Rb2NiO2 (I4/mmm, No. 139) / r²SCAN+U / volumetric mass density 3.85 g/cm3 / energy above the convex hull of competing phases -57 meV atom⁻¹
Zr7Pd3 (P63mc) / r²SCAN / heat of formation -0.39 eV atom⁻¹
MnNiAs (Pnma) / r²SCAN / heat of formation -0.40 eV atom⁻¹
Rb2Pd3S4 (Fddd, No. 70) / HSE06 / theoretical band gap 2.29 eV
BiScSe3 (P2_1/m, No. 11) / r²SCANh / theoretical smallest valence-to-conduction band separation at the same k-point 1.93 eV / theoretical E_g (with SOC) 1.02 eV / volumetric mass density 5.81 g/cm3 / energy above the convex hull of competing phases 26 meV atom⁻¹
LiMgCuAl (F-43m, No. 216) / r²SCAN / rigidity modulus 33.6 GPa / Young's modulus 85.6 GPa
(201)-oriented NaSn3Te4 surface (Cmmm, No. 65) / r²SCAN+rVV10 / surface energy per unit area 0.31 J m⁻²
Rb2NaInCl6 (Fm-3m, No. 225) / HSE06 / theoretical band gap 4.64 eV
zinc selenide (ZnSe) / the study of doping limits (r²SCAN, against HSE06's band edges) / p-type doping limit above the VBM -0.47 eV / n-type Fermi-level pinning position below the conduction band edge -0.147 eV
BaCu3O4 (Cmmm) / r²SCAN+rVV10 / largest local moment 0.57 μB / μ_0M 0.00 T
Lu2ScNi9 (R3m) / r²SCAN / mean atomic volume 13.3 Å^3/atom
Ta2Mo3 (I4/mmm) / r²SCAN / mean atomic volume 16.4 Å^3/atom